DFT results

1. 4H-SiC in P6$_{3}$mc, pair made of N incorporated on the C sublattice and a Si-site vacancy, 4H polytype, charge -2, spin 1/2, on the hexagonal site of C and the quasi-cubic site of Si, about C1 symmetry, nucleus: C with 4 Si at 1.87 to 1.90 Å, 2.91 Å from the atom with the most spin: PBEsol on HSE06 geometries isotropic ¹³C hyperfine coupling a 12.8 MHz, axial ¹³C hyperfine coupling b (A∥ = a + 2b) 4.05 MHz, net spin on the atom (in its Voronoi cell) 0.038 electrons
2. cubic diamond (C), substitutional N dopant, charge 0, spin 1/2, about C3v symmetry, nucleus: C with 4 C at 1.53 to 1.54 Å, 3.73 Å from the atom with the most spin, mean of 3 alike: r2SCAN on HSE06 geometries (remark: in a test radical the isotropic part was over 25% off the all-electron value) isotropic ¹³C hyperfine coupling a 13.2 MHz, axial ¹³C hyperfine coupling b (A∥ = a + 2b) 1.18 MHz